Simulation summary

Crystal; Space group; Case; Theory; Remark; Result
hydroxylated α-Al2O3(0001) surface with 15.3 bridging OH groups per nm²; -; "band of the O-H stretch of hydrogen-bonded OH bonded to two Al (the higher in wavenumber of 2 such; one mode per cell) at the reacting site after the step O-H* + MoCl5 → O-MoCl4* + HCl, supercell cross-section 1.4 nm²"; rev-vdW-DF2; "such values missed their lab check in r2SCAN+rVV10; the product may have lower forms"; ω_harm 3467 cm^-1
gaseous MoBr4; -; -; PBE0-D3(BJ)//ωB97X-D3(BJ); the singlet is spin-contaminated, so the true gap may be twice this; singlet–triplet splitting E(S) − E(T) 34.6 kJ/mol
non-crystalline In2O3; -; "In atom (bonded to 6 O; to 5 O without the defect; 3.78 Å from the defect) at interstitial H (charge -1; as H on metal; nearest metals In at 1.9 Å, In at 2.0 Å, In at 2.8 Å, In at 2.8 Å and In at 3.1 Å)"; r2SCAN; "such values missed their lab check, which had only other elements; a learned potential made the glass; usually not the lowest form at this charge; includes a lasting rearrangement of the glass"; "C_Q(¹¹⁵In) 129 MHz; electric field gradient asymmetry parameter 0.49"
IGZO; R3m; Li substitutional on Ga, ordered host, defect in charge state -2; r2SCAN; -; Li off-centering distance d_off 0.02 angstrom
gaseous Rh(O)H2⁻; -; singlet, anion of: dihydridooxorhodium; ωB97X-D3(BJ); -; "Hirshfeld charge on Rh -0.10 e; Hirshfeld charge on O -0.55 e; Hirshfeld partial charge on each hydrogen atom -0.17 e"
HCl-dosed SiO2 (101) surface (α-cristobalite, initially 4.9 ≡Si-OH per nm², all single silanols) after adsorption of 2.5 HCl per nm²; -; 1.63 nm^2 surface supercell; r2SCAN+rVV10; -; mean Bader charge (added Cl held by hydrogen bonds alone) -0.69 e
amorphous In-Ga-Zn-O (In:Ga:Zn = 10:1:1); -; "O atom (neighbours Ga at 1.86 Å (which has 3 O), Zn at 2.08 Å (4 O), In at 2.20 Å (5 O), In at 2.39 Å (6 O); 2.21 Å from the defect) at an O vacancy (charge +1; the missing O was bonded to 2 Ga and 1 Zn; nearest metals Ga at 1.8 Å, Ga at 1.9 Å, Zn at 2.1 Å, Ga at 3.2 Å and In at 3.5 Å)"; r2SCAN; "a learned potential made the glass; it may ionize in a larger cell; this form is never the stable one in HSE06"; "s contribution to the local spin moment in the PAW sphere 0.007 electrons; on-site p spin magnetisation within the PAW radius 0.039 electrons"
ethylcyclopentadienyl adsorbates on iridium (211); -; cell cross-section 1.09 nm^2; r2SCAN+rVV10//rev-vdW-DF2; "not checked against measurements; a forced packing, past saturation"; average formation energy per adsorbed species at 3.7 per square nanometre, relative to CH4 and H2 in the gas phase 5.97 eV
amorphous In-Zn-O with In:Zn = 1:3; -; "O atom (bonded to 1 In and 3 Zn; 3.82 Å from the defect) at an O vacancy (charge 0; the missing O was bonded to 1 In and 3 Zn; nearest metals Zn at 1.4 Å, Zn at 1.8 Å, In at 2.0 Å, Zn at 2.5 Å and Zn at 3.1 Å)"; r2SCAN; "such values missed their lab check; a learned potential made the glass; the structure isn't a minimum in HSE06"; "¹⁷O C_Q 5.37 MHz; electric field gradient asymmetry parameter 0.82"
zinc-blende GaAs; F-43m; B on As's site, with the pure elements as reservoirs; rev-vdW-DF2 with HSE06 band edges; not checked against measurements; "ΔH_f (E_F = E_VBM + E_g/2) 1.91 eV; equilibrium charge state for a mid-gap Fermi level -2 e"
NbAs; I41md; free-standing 1.77 nm thick (001) film, 12 atomic layers, unlike faces with the top one Nb-terminated; RPBE on rescaled r2SCAN geometries; this method missed its lab check on elements' work functions; average work function of the top and bottom surfaces 4.26 eV
4H-carborundum; -; O–O defect pair (O_C–O_C), 4H polytype, charge +1, spin 1/2, on the hexagonal site of C and the hexagonal site of C, about C1 symmetry, nucleus: Si with 1 O at 1.68 Å, 2 C at 1.87 to 1.88 Å and 1 Si at 2.36 Å, 3.06 Å from the atom with the most spin; HSE06; this charge is never the stable one; "integrated spin magnetization in the atom's Voronoi volume 0.081 electrons; atomic s spin population ρ_s (PAW sphere) 0.006 electrons; spin-up minus spin-down p occupation in the atom's PAW sphere 0.026 electrons; N_d↑ − N_d↓ in the atom's PAW sphere 0.004 electrons"